PBEsol on HSE06 geometries gives interstitial H (charge +1; 2.0 Å into the 4H-SiC from the interface at the Si face (0001) of 4H-SiC; nearest its centre are H at 0.0 Å, C at 1.1 Å and Si at 1.8 Å) in a stack of nitrided SiO2 on the polar faces of 4H-SiC (remark: atoms' shifts narrowly missed their lab check; one small model of the interface) an initial-state C 1s binding-energy shift caused by the defect (one atom 2.8 Å from the defect's centre, the lower in value of 2 sorts there) of 0.44 eV, an initial-state C 1s binding-energy shift caused by the defect (one atom 2.8 Å from the defect's centre, the higher in value of 2 sorts there) of 0.67 eV, an initial-state C 1s binding-energy shift caused by the defect (mean over 2 atoms 3.0 Å from the defect's centre) of 0.40 eV, an initial-state Si 2p binding-energy shift caused by the defect (mean over 3 atoms 3.2 Å from the defect's centre) of 0.46 eV and an initial-state C 1s binding-energy shift caused by the defect (mean over 2 atoms 3.2 Å from the defect's centre) of 0.39 eV.